DFT results

rev-vdW-DF2 predicts that the reaction CHCHCHC* + O* → CCHCHC* + OH* on Ru(0001) (remark: not checked against measurements) has a reaction energy (each species adsorbed separately) of 0.48 eV.

r2SCAN gives an O atom (bonded to 3 In and 1 Zn; 3.23 Å from the defect) at an O vacancy holding one H (charge -1; as H on metal; the missing O was bonded to 3 In; nearest metals In at 1.5 Å, In at 2.2 Å, Ga at 2.5 Å, In at 2.7 Å and In at 3.5 Å) in amorphous InGaZnO_x (In/Ga/Zn molar ratio 3/1/2) (remark: such values missed their lab check; a learned potential made the glass; it may ionize in a larger cell; metals trap two of the electrons, and in HSE06 such forms are almost never as stable as charge +1; includes a lasting rearrangement of the glass) a quadrupole coupling C_Q of ¹⁷O of 2.42 MHz and a field-gradient asymmetry η of 0.81.

RPBE ΔSCF on r²SCAN+rVV10 geometries gives a C atom (in C9H9O3Ru; bonded to 2 H, C and Ru; C-C 1.44 Å, C-Ru 2.20 Å) of the adsorbed product of the step Ru(dmbd)(CO)3 → C9H9O3Ru* + H* (Ru(dmbd)(CO)3 dissociates at a C-H bond of one of the diene's methyls; dmbd = 2,3-dimethylbutadiene) on bare Pt(111) (coverage 0.94 per nm²) (remark: not checked against measurements; the program warned about the relaxation's electronic state; the product may have lower forms) a core-level C 1s binding-energy shift (relative to C bonded to 2 H, C and Ru in gaseous Ru(dmbd)(CO)3, after adding the adsorbate-free surface's work function) of -0.85 eV.

HSE06 on r²SCAN+rVV10 geometries predicts that a freestanding rutile-type TiO₂ (P42/mnm) nanosheet with (110) faces and a thickness of 6 cation layers (zero adsorbate coverage) (remark: not checked against measurements) has a surface energy (mean of both faces) of 0.51 J/m2 and a magnitude of the difference between its faces' vacuum levels of 0.00 eV.

r²SCAN + T-matrix and Boltzmann transport gives Er on the C site in 4H-SiC (space group #186) (polytype 4H, site C(k), defect charge +3, Er off-site after relaxation, similar to interstitial + adjacent vacancy, free-carrier scattering excluded, 1E20 defects/cm3) (remark: this method missed its lab check on dopants that give free carriers; the defect's scattering is probably a little low) a lattice thermal conductivity at 300 K (perpendicular to c) of 93.1 W/(m K) and a lattice thermal conductivity at 300 K (along c) of 92.7 W/(m K).

DD-PBE0 predicts that the N_O defect in a-In-Ga-Zn-O with a cation ratio of In:Ga:Zn = 1:3:2 (O site with d(O–Ga) = 1.84 Å, d(O–Zn) = 1.89 Å, d(O–In) = 2.16 Å in the defect-free cell) (remark: a learned potential made the glass; not checked against measurements, and a related check on crystals missed; a single hole may be bound too weakly; one site in one model; may include the glass's own relaxation) has a transition level below conduction band (+1/0) of 2.00 eV, a transition level below conduction band (0/-1) of 1.18 eV, a transition level above valence band (+1/0) of 1.92 eV and a transition level above valence band (0/-1) of 2.74 eV.

r2SCAN gives a free-standing 0.44 nm diameter [111] nanowire of Ir (space group Fm-3m) (7 atoms per repeat) (remark: magnetic here, unlike the bulk, perhaps spuriously; another spin state competes) a largest atomic magnetic moment of 1.48 μB, a lowest atomic magnetic moment (negative if opposed to the largest) of 0.36 μB and a net sum of the atomic magnetic moments (per 7-atom cell) of 7.52 μB.

scalar-relativistic r²SCAN predicts that the isolated neutral Zr–Pd diatomic system (lowest electronic state found, relative to the separated-atom limit) (remark: not checked against measurements) has an interaction energy (0.7 Å apart) of 903.6 eV, an interaction energy (0.8 Å apart) of 535.4 eV and an interaction energy (0.9 Å apart) of 315.9 eV.

one-shot HSE06 on r²SCAN+rVV10 orbitals and geometries gives a free-standing HfO₂ slab (parent phase: tetragonal P42/nmc, orientation: (112), cation layers: 8) (indices w.r.t. 3.6×3.6×5.2 Å cell, O swapped for 2 F on both sides, 2× per side per 36 Å²) (remark: not checked against measurements; it may have no barrier to the lower form; only metastable; the k-mesh can miss a band edge) an ionisation energy (face with the higher vacuum level) of 10.36 eV, an ionisation energy (face with the lower vacuum level) of 10.33 eV, an electron affinity (face with the higher vacuum level) of 3.66 eV, an electron affinity (face with the lower vacuum level) of 3.63 eV and a theoretical band gap (counting any surface states) of 6.70 eV.

B2GP-PLYP-D3(BJ)//ωB97X-D3(BJ) gives the gas-phase DI process e⁻ + Nb(SiH₃)F₄ → 2e⁻ + NbF₄⁺ + SiH₃ (remark: not checked against measurements) a thermochemical threshold energy at 0 K of 10.00 eV.

ωB97M-V//ωB97X-D3(BJ) gives the gas-phase insertion SiH(N(CH3)2)3 + SiH2 → CH3N(CH3)Si(N(CH3)2)(SiH3)N(CH3)CH3 a reaction enthalpy at 298 K of -211.3 kJ/mol, a Gibbs energy of reaction at 100 °C and 1 bar of -156.3 kJ/mol, a Gibbs energy of reaction at 200 °C and 1 bar of -141.3 kJ/mol, a Gibbs energy of reaction at 300 °C and 1 bar of -126.4 kJ/mol and a Gibbs energy of reaction at 400 °C and 1 bar of -111.6 kJ/mol.

optB88-vdW//rev-vdW-DF2 predicts that the elementary step CCCH₂O* + * → CH₂CC* + O* on Cu(111) (remark: not checked against measurements) has a reaction energy (each species adsorbed separately) of 0.23 eV.

ωB97M-V/SMD//B3LYP-D4 gives the first transition state in the aqueous cleavage of the Si-Si bond of Si(OH)-Si under the dimer of a nine-atom cage cut from Si(100) and capped with H (a cluster model of silicon) by water (3 further explicit waters, in pure water, direct path with no adduct; at this point: Si-O forms, Si-Si breaks and H transfer) a Si-Si Wiberg bond order (bond to the leaving group) of 0.25, an intrinsic atomic orbital charge on the central Si of 0.98 e, an intrinsic atomic orbital charge on the leaving Si of -0.28 e and a Si-O Wiberg bond order (forming bond) of 0.62.

ωB97M-V//ωB97X-D3(BJ) predicts that the gas-phase oxidative addition Mo(CH2CHCH2)Cp(CO) + CH3OH → MoH(CH2CHCH2)(CH3O)Cp(CO) (remark: this method missed its lab check on transition metals' reaction enthalpies) has a reaction enthalpy at 298 K of -51.5 kJ/mol, a Gibbs energy of reaction at 100 °C and 1 bar of 17.9 kJ/mol, a Gibbs energy of reaction at 200 °C and 1 bar of 36.4 kJ/mol, a Gibbs energy of reaction at 300 °C and 1 bar of 54.7 kJ/mol and a Gibbs energy of reaction at 400 °C and 1 bar of 72.8 kJ/mol.

ωB97M-V//ωB97X-D3(BJ) gives gaseous VS2 (name: vanadium disulfide) (remark: spin-contaminated) a V 3d share of the orbital emptied by vertical ionization of 88 %, a V 4s share of the orbital emptied by vertical ionization of 6 %, a S 3p share of the orbital emptied by vertical ionization of 4 % and a root-mean-square radius of the orbital emptied by vertical ionization of 1.0 Å.

r2SCAN predicts that N on O's site in amorphous In-Ga oxide (In:Ga = 3:1) (at an O site originally bonded to Ga at 1.82 Å, In at 2.23 Å, In at 2.24 Å) (remark: a learned potential made the glass; not checked against measurements, and a related check on crystals missed; one site in one model) has a transition level above valence band (+1/-1) of 0.90 eV.

r²SCAN with half a core hole gives an O atom (neighbours Ga at 1.86 Å (which has 4 O), Zn at 1.93 Å (4 O), In at 2.28 Å (5 O), In at 2.63 Å (4 O); 2.73 Å from the defect) at an O vacancy (charge 0; the missing O was bonded to 2 In and 2 Zn; nearest metals In at 1.8 Å, In at 2.2 Å, Zn at 2.4 Å, Zn at 3.0 Å and Zn at 3.4 Å) in amorphous InGaZnO_x (In/Ga/Zn molar ratio 1/1/4) (convolved with a 1 eV broadening function, energies calibrated on the observed peak of ZnO) (remark: not checked against measurements; a learned potential made the glass; it may ionize in a larger cell) a peak cross-section of the O K-edge absorption (1st of 2 peaks) of 1.37 Mb and a peak cross-section of the O K-edge absorption (2nd of 2 peaks) of 0.45 Mb.

HSE06-D3(BJ)//r²SCAN+rVV10 gives the reaction N-H* + Hf(NEtMe)4 → N-Hf(NEtMe)3* + HNEtMe (first ligand exchange) on alpha-cristobalite SiO₂ (101) with NH₂ sites at an areal density of 4.9 per nm² (1.63 nm² simulation cell) (remark: not checked against measurements; the surface is metastable, as it has a lower form) an adsorption energy before reaction (negative if bound) of -1.03 eV, a reaction energy (from the separated reactants to the separated products) of -0.85 eV, a reaction energy (from the separated reactants to the separated products, at the best site found) of -1.00 eV, a reaction energy (from the separated reactants to the adsorbed products, before desorption) of -0.95 eV and a desorption energy of the gaseous product of 0.10 eV.

r2SCAN gives Zr-doped o-HfO₂ (Pca2₁) at 25% of the cation sites, with the dopants layered in successive adjacent cation planes perpendicular to a (fully relaxed Hf₂₄Zr₈O₆₄ supercell) a lattice constant a of 5.257 Å, a lattice constant b of 5.040 Å and a lattice constant c of 5.068 Å.

r²SCAN ΔSCF on r²SCAN+rVV10 geometries gives a surface O atom (bonded to 3 Al; accepting an H bond from O; 2.9 Å below the adsorbate-free surface's top heavy atom) beside intact adsorbed SiCl4 on OH-terminated amorphous Al₂O₃ (7.2 OH nm⁻²) (adsorption density 0.90 nm⁻²) (remark: its lab check passed, but had no case like this; one small patch, and a learned potential made the glass; the surface is metastable, as it has a lower form; a bond of the surface opens) a core-level O 1s binding energy (from the vacuum level of the adsorbate-free surface, calibrated to one measured line) of 535.93 eV, a core-level O 1s binding-energy shift (relative to the substrate's own line) of -0.10 eV, an initial-state part of the O 1s shift (relative to the substrate's own line) of -0.18 eV and a final-state (screening) part of the O 1s shift (relative to the substrate's own line) of 0.08 eV.

ωB97M-V/SMD//B3LYP-D4 predicts that the aqueous cleavage of the Ge-O bond of GeH2(SiH3)-OH (a cluster model of SiGe) by H3PO4 (3 further explicit waters, etchant at 1 mol/L, associative path) (remark: this method missed its lab check) has a gas-phase electronic part of the Gibbs energy barrier at 25 °C of -54.3 kJ/mol, a continuum solvation part of the Gibbs energy barrier at 25 °C of 44.2 kJ/mol, a zero-point part of the Gibbs energy barrier at 25 °C of 3.2 kJ/mol, a thermal enthalpy part of the Gibbs energy barrier at 25 °C of -0.8 kJ/mol and an entropic (-TΔS) part of the Gibbs energy barrier at 25 °C of 54.1 kJ/mol.

r²SCAN ΔSCF gives the N-Bi pair (Nᵢ–Bi_Si) in diamond cubic Si (space group Fd3̄m) (charge +2, atom: Bi with 4 Si at 2.64 to 2.77 Å, part of the defect) (remark: such values missed their lab check, which had only other elements; one k-point can split like atoms by about 0.3 eV; the frozen core may make Bi's shifts too large; less sure, as charge may have moved towards the hole) a core-level Bi 4f binding-energy shift (relative to Bi on Si's site at charge +1) of 0.24 eV and a final-state (screening) part of the Bi 4f shift (relative to Bi on Si's site at charge +1) of -0.09 eV.

r2SCAN gives a freestanding 0.75 nm (110) film of CoSi₂ (space group Fm3̄m) (4 atomic planes, ordered array of 5 H adatoms per nm² on the upper surface) a relaxed interlayer spacing (layers 1 and 2 from the top) of 1.872 Å, a relaxed interlayer spacing (layers 2 and 3 from the top) of 1.908 Å and a relaxed interlayer spacing (layers 3 and 4 from the top) of 1.843 Å.

LAK + Boltzmann transport with a constant mean free path predicts that beta-NbPt₃ (r2SCAN-relaxed structure, a < b < c) (remark: not checked against measurements) has a transverse orbital magnetoresistance Δρ/ρ (averaged over three axes, with field times mean free path at 100 T nm) of 1.6 %, a transverse orbital magnetoresistance Δρ/ρ (averaged over three axes, with field times mean free path at 1000 T nm) of 53 %, a longitudinal orbital magnetoresistance Δρ/ρ (averaged over three axes, with field times mean free path at 100 T nm) of 0.70 % and a longitudinal orbital magnetoresistance Δρ/ρ (averaged over three axes, with field times mean free path at 1000 T nm) of 17 %.

rev-vdW-DF2 predicts that the transition state of oxygen in-diffusion at the Al–Co-terminated CoAl(110) surface (1.5 O atoms per nm², between the lowest-energy site up to 2.15 Å below the surface and the lowest-energy site 2.15–4.3 Å below it) has a vibrational frequency of O in the fixed host (lower of two modes across the path) of 242 cm⁻¹ and a vibrational frequency of O in the fixed host (higher of two modes across the path) of 746 cm⁻¹.

r²SCAN-D4/SMD//B3LYP-D4 gives the aqueous In(OH)F(H₂O)-OIn(OH)₂(H₂O) + HF + H₃O⁺ reaction (In–O cleavage, In₂O₃ cluster model) (via initial addition of the incoming ligand to the metal, 1 M etchant as a preformed complex, 3 added explicit waters) (remark: this method missed its lab check; includes the metal's uptake of water; the metal may hold too few waters; forms with a further bridge, which can be much lower, were left out) a Gibbs energy of the reactant complex relative to the separated reactants (25 °C) of -107.6 kJ/mol, a Gibbs energy of the first transition state relative to the separated reactants (In-F forms, 25 °C) of -95.0 kJ/mol, a Gibbs energy of the intermediate relative to the separated reactants (with the bond whole and a new group other than water on the metal, 25 °C) of -135.5 kJ/mol, a Gibbs energy of the second transition state relative to the separated reactants (In-O breaks, 25 °C) of -91.0 kJ/mol and a Gibbs energy of the product complex relative to the separated reactants (25 °C) of -98.4 kJ/mol.

B2GP-PLYP-D3(BJ)//ωB97X-D3(BJ) predicts that the gas-phase electron-impact dissociative ionization e + HfF₃Cl → HfF₃⁺ + Cl + 2e (remark: not checked against measurements) has a thermochemical threshold energy at 0 K of 13.35 eV.

HISS gives N on O's site in amorphous InGaZnO4 of low density (5.53 g/cm³) (at an O site originally bonded to Ga at 1.90 Å, In at 2.25 Å, In at 2.25 Å, In at 2.32 Å, Fermi level at the conduction band minimum, against ½N2 and ½O2) (remark: a learned potential made the glass; not checked against measurements, and a related check on crystals missed; a single hole may be bound too weakly; one site in one model) a formation energy (charge 0) of 5.05 eV.

ωB97M-V//ωB97X-D3(BJ) predicts that the gas-phase dissociative ionization e⁻ + GeEt3 → GeEt2⁺ + C2H5 + 2 e⁻ (remark: not checked against measurements) has a thermochemical threshold energy at 0 K of 9.45 eV.

CCSD(T)//ωB97X-D3(BJ) gives the gas-phase dissociative electron attachment e⁻ + SiFClI → SiFI⁻ + Cl (remark: not checked against measurements) a thermochemical threshold energy at 0 K of 1.64 eV.

DD-PBE0 on r²SCAN geometries predicts that a single interstitial Rh atom in a-SiO₂ (in the 0 charge state, mean over the most stable site of each cell) (remark: not checked against measurements; a learned potential made the glass) has a solution energy (against a free Rh atom) of -0.55 eV.

ωB97M-V//ωB97X-D3(BJ) predicts that gaseous Nb(OMe)2 (name: dimethoxoniobium) has a Nb 5s share of the orbital emptied by vertical ionization of 58 %, a Nb 4d share of the orbital emptied by vertical ionization of 37 % and a root-mean-square radius of the orbital emptied by vertical ionization of 1.8 Å.